Calculated properties

formula & case & method & remark & result \\
\hline
Ti diffusion along the Σ9 (221)[1-10] symmetric tilt grain boundary in fcc Rh & - & r²SCAN & this method missed its lab check & relative stability of substitutional Ti (energy above the lowest-energy Ti state there) 0.00 eV; E(Ti_Rh + V_Rh pair) − E(most stable Ti state there) 1.40 eV; energy of the Ti interstitial/interstitialcy relative to the lowest-energy Ti configuration there 1.80 eV \\
titanium diffusion along the CSL heterointerface of Mo(110) and Ta-terminated TaN(0001) in the WC structure & 15:14 supercell match, relative rotation 0.4°, with the strain (1.4% and -0.7%) applied to TaN & RPBE & the same calculation in r2SCAN missed its lab check; an idealized interface & relative stability of substitutional Ti (energy above the lowest-energy Ti state there) 0.00 eV; E(Ti_Mo + V_Mo pair) − E(most stable Ti state there) 2.69 eV \\